First-principles data

[PBEsol] RbInBr3 (space group Imm2, No. 44): static dielectric constant ε0 = 6
[HSE06] CaLaNi2Si4 (space group Amm2), +1% biaxial strain in the (100) plane: atomic volume = 18 Å^3/atom